Calculated properties

[r²SCAN+rVV10] Ba2CaInTe5 (Cmc21): density of electronic states at ε_F = 0.53 per eV per atom
[r²SCAN+rVV10] CrPS4 (C2/m): average Cr Bader charge = 1.39 e, average P Bader charge = 1.10 e, average S Bader charge = -0.62 e
[r²SCAN+rVV10] CrPSe2S2 (C2/m): incompressibility = 31 GPa
[r2SCAN] BaMg2NiIn (P4/mmm): real part of the dielectric constant at a wavelength of 633 nm = 10, imaginary part of the dielectric constant at a wavelength of 633 nm = 22
[r2SCAN] Zr5RhSb3 (P63/mcm): real part of the dielectric constant at a wavelength of 633 nm = 3.3, imaginary part of the dielectric constant at a wavelength of 633 nm = 22
[r2SCAN] CsLiTiO3 (Cmcm): band gap E_g neglecting spin-orbit coupling (r2SCAN) = 3.84 eV
[r²SCAN+rVV10] C14H17N5 (P-1): CBM effective mass = 2.10 m_0
[r2SCAN] CaNi4Ir2 (I4/mmm) (remark: metallic, and in good metals electrons carry most of the heat): K/μ = 2.20, v_l = 5.10 km s⁻¹, transverse speed of sound = 2.71 km s⁻¹, mean acoustic wave velocity = 3.03 km s⁻¹, T_D = 377 K, amorphous limit of the lattice thermal conductivity = 1.0 W m⁻¹ K⁻¹